Crystal & Symmetry & Functional & Density [g/cm³] & Mean distance to the nearest neighbour [Å] & Lattice constant a [Å] & Lattice constant b [Å] & Lattice constant c [Å] & Β of the conventional cell [°] \\
\hline
Co$_{5}$FeMn$_{2}$Hf$_{4}$ & C2/m & DFT (PBEsol) & 12.25 & 2.514 & 8.428 & 4.898 & 8.221 & 110.3 \\